Simulation summary

At the r2SCAN level, Sc8As4Se3 (space group C2/m) shows a computed band gap of 0.00 eV. At the HSE06 level, Hg2BeTe3 (space group Cmc2_1) shows a computed band gap of 1.16 eV.